Calculated properties

interstitial H near the interface of SiO2 on Si(001), 0.4 Å into the amorphous SiO2 from interface 1, bonded to 1 O at charge +1, bonded to 1 Si at charge -1
functional: HISS
remark: one site in one model; the same calculation in HSE06 missed its lab check
E(+1/-1) − EV, with EV of Si: 1.07 eV

an O vacancy near the interface of HfO2/SiO2 on Si(001) (model 2), 2.0 Å into the amorphous HfO2 from interface 3, the second interface of SiO2 with HfO2, at a site bonded to 3 Hf
functional: HISS
remark: one site in one model; one charge is only metastable; the glass itself may hold the carrier; the defect moves or rebonds away from this site; a lower structure may be missing; the same calculation in HSE06 missed its lab check
E(+2/0) − EV, with EV of Si: 2.03 eV

a regular Si-Si bond with added H and Cl near the interface of Si4O5N2 on Si(001), 1.0 Å into the Si from interface 1
functional: r²SCAN
remark: one site in one model; one charge is only metastable; the defect moves or rebonds away from this site; its rebonding leaves an atom further out short of a bond; the same calculation in HSE06 missed its lab check
E(0/-1) − EV, with EV of Si: 1.74 eV

O-vacancy–2H complex near the interface of a HfO2 overlayer on Si(001), interface 1 (upper Si(001) against HfO2) + 6.5 Å into a-HfO2
functional: HISS
remark: one site in one model; the same calculation in HSE06 missed its lab check
E(+2/0) − EV, with EV of Si: 1.14 eV